| formula | space group | system | theory | result |
|---|---|---|---|---|
| BaU2Au6 | P6/mmm | - | PBE | highest magnetic moment on any atom 2.15 μB; saturation magnetic polarisation J_s 0.00 T; unsigned degree of spin polarisation at E_F 0.0 %; magnetic energy difference ΔE = E_other − E_FM (lowest-energy other order) -6.9 meV per magnetic atom |
| CoPt5Ge | P4/mmm | - | PBE | mean atomic volume 15.8 Å^3/atom |
| Gd2LuAlS6 | P21/c | transition: Néel | r²SCAN fit to orders, Monte Carlo | Néel temperature T_N from a fit to the energies of magnetic orderings 2 K |
| Mn3Ni5As4 | Pm | - | r2SCAN | incompressibility 126 GPa |